Simulation summary

r2SCAN predicts that Sr16Bi7PdPtSc7O48 (P1, No. 1) has a density of 6.47 g/cm³, an energy above competing phases of 6 meV/atom and a cohesive energy of 5.28 eV/atom.
HSE06 predicts that TlLa15O24 (R-3) has a calculated band gap of 3.70 eV.
r2SCAN gives Ca2U2O7 (Fd-3m, No. 227) a largest atomic moment of 0.87 μB, a magnetisation of 0.00 T and a lead of parallel spins over the best other order of -4 meV per magnetic atom.
r2SCAN predicts that Tc3C2 (P-6m2, No. 187) has a bulk modulus of 372 GPa.
r²SCAN+U predicts that KAg23YNi7F48 (P-1, No. 2) has an energy of formation of -1.71 eV per atom.
r²SCAN0 gives RbCa23Zr3TaO32 (Cm, No. 8) a volume of 14.5 Å³ per atom.
r2SCAN predicts that LiCaLaWO6 (P21, No. 4) has a calculated band gap of 3.73 eV.
LDA predicts that Pd5Hg (C2/m, No. 12) has a volume of 14.9 Å³ per atom.
r2SCAN predicts that GeSi3O8 (P-4) has a net moment of 0.00 μB per atom.
r²SCAN+rVV10 predicts that RbNa2Al4Ti6N13 (P3m1, No. 156) has a volume of 10.9 Å³ per atom.
r2SCAN predicts that Mo2SeS3 (Pnma, No. 62) has a shear modulus of 28 GPa and a Young's modulus of 67 GPa.
r2SCAN gives YZrN2 (R-3m, No. 166) a net moment of 0.00 μB per atom.
Experimentally, TiO2 (Pnma) has a density of 3.87 g/cm³ (TiO2-R (ramsdellite)). Experimentally, TiO2 (rutile, P42/mnm) has a cohesive energy of 6.63 eV per atom. r2SCAN predicts that ramsdellite TiO2 (Pnma) has a density of 3.90 g/cm³, an energy above competing phases of 57 meV/atom and a cohesive energy of 6.72 eV/atom.
r2SCAN gives AgCd8 (I4/mmm, No. 139) an energy of formation of 0.02 eV per atom.
HSE06 gives KPt2Te3 (R-3m, No. 166) a calculated least direct gap of 0.85 eV and a calculated band gap with spin-orbit coupling of 0.69 eV.
HSE06 gives K3NaZn12O14 (Pm, No. 6) a calculated band gap of 2.23 eV.
r²SCAN+rVV10 gives Zn2Al3Sb3Te2 (C2, No. 5) a bulk modulus of 53 GPa.
r2SCAN predicts that CoGaGe (Pnma, No. 62) has a density of 8.20 g/cm³, an energy above competing phases of 135 meV/atom, a cohesive energy of 3.82 eV/atom and a states at Fermi level of 0.39 per eV per atom.
r2SCAN predicts that Ba6IrO8 (Fm-3m, No. 225) has a volume of 20.3 Å³ per atom.
r2SCAN predicts that Ra4TiO6 (C2/m, No. 12) has a volume of 19.1 Å³ per atom.
r²SCAN+rVV10 gives La4Si2PO8Cl (Pnma) a net moment of 0.00 μB per atom.
LDA predicts that fergusonite yttrium niobate has an energy of formation of -3.54 eV per atom.
HSE06+D3 gives TlAl3P4S16 (P-4, No. 81) a net moment of 0.00 μB per atom.
r²SCAN+rVV10 gives V3Te2 (I4/mmm, No. 139) a density of 6.83 g/cm³, an energy above competing phases of 247 meV/atom, a cohesive energy of 4.22 eV/atom and a states at Fermi level of 0.42 per eV per atom.
r²SCAN+rVV10 predicts that CsSr5N10 (P4/nmm, No. 129) has an elongation of the equilibrium shape of 1, a flatness of the equilibrium shape of 7.86, a share of the equilibrium shape on its main form of face of 80 % and a formation energy of a 5 nm particle of -0.615 eV per atom.
r2SCAN gives the (11-20) surface plane of Sr4Ga6O12(O2) (R3m, No. 160) an ionization potential of 4.11 eV.
r2SCAN gives the (211) surface of Hf2ReCo (Fm-3m) a work function of 3.72 eV.
HSE06 predicts that Sr2MgH2O2 (I4/mmm) has a calculated least direct gap of 4.63 eV, a calculated band gap with spin-orbit coupling of 4.32 eV, a density of 3.76 g/cm³ and an energy above competing phases of 60 meV/atom.
HSE06 predicts that Bi2Ni(TeO6)(SeO4)2 (P-31c, No. 163) has a calculated band gap of 1.71 eV.
HSE06, as a correction to r²SCAN+rVV10 gives the (001) surface plane of Cs2YCuP2 (P-4m2, No. 115) an ionisation energy by HSE06 of 1.41 eV and an electron affinity by HSE06 at the most stable face of -0.48 eV.
In experiments on TiTe2 (P-3m1), the density is 6.28 g/cm³ and the cohesive energy is 3.84 eV per atom (heats of formation). r²SCAN+rVV10 gives titanium ditelluride (P-3c1, No. 165) a density of 5.79 g/cm³, an energy above competing phases of 24 meV/atom, a cohesive energy of 4.12 eV/atom and a states at Fermi level of 0.46 per eV per atom.
r²SCAN+rVV10 predicts that the (121) surface of Mg5In4Ga4Se17 (I-4) (remark: perhaps lowered by a distortion) has a surface energy of 0.64 J/m².